## cubic perovskite strontium zirconium trioxide, structure relaxed from Pmmm at 5 GPa
r2SCANh results
remark: doubtful: it includes the strain energy of another functional's geometry
enthalpy relative to the Pm-3m phase: 0.02 meV atom⁻¹